Computed values

1. ε-tantalum nitride [P6̄2m], (101̄0) surface plane, 15.1 Å thick film: PET-MAD-S 1.6 (machine-learned potential) surface energy per unit area 3.5 J m-2
2. PtK₂Si₂ [P3̄m1], (112̄0) surface plane, 11.5 Å thick film: revPBE (remark: doubtful: it includes the strain energy of another functional's geometry) surface energy per unit area 0.1 J m-2
3. molybdenum (Mo), (110) surface plane, 15.5 Å thick film: DFT (PBEsol) surface energy per unit area 3.1 J m-2 [experiment: Mo (bcc, Im-3m): mean surface energy = 2.2 J/m²]
4. HfNi2Si2 [I4/mmm], (100) surface, 5.6 Å film: SevenNet-0 (machine-learned potential) surface energy per unit area 1.8 J m-2
5. indium antimonide (InSb), (110) surface plane, 13.7 Å thick film: PET-OMat-S (machine-learned potential) surface energy per unit area 0.3 J m-2
6. MgZnTe2 [P3m1], (11-20) surface, 11.2 Å film: PET-MAD-S 1.6 (machine-learned potential) surface energy per unit area 0.3 J m-2
7. niobium arsenide (NbAs) [I4₁md], (100) surface plane, 5.2 Å thick film: PET-OMat-S (machine-learned potential) surface energy per unit area 2.2 J m-2
8. B20 NiSi [P213], (001) surface, 9.0 Å film: DFT (PBE) surface energy per unit area 0.8 J m-2
9. ZnCdS₂ [P3m1], (112̄0) surface plane, 5.9 Å thick film: PBE+D3 (remark: doubtful: it includes the strain energy of another functional's geometry) surface energy per unit area 0.7 J m-2
10. SnGe₂N₄ [P2₁/m], (010) surface plane, 8.1 Å thick film: PBE+D3 (remark: doubtful: it includes the strain energy of another functional's geometry) surface energy per unit area 1.8 J m-2
11. HfNiSi2 [Pmn21], (100) surface, 3.8 Å film: DFT (PBEsol) surface energy per unit area 1.7 J m-2
12. TiZrSi₂ [Pmc2₁], (010) surface plane, 5.1 Å thick film: SevenNet-0 (machine-learned potential) surface energy per unit area 1.9 J m-2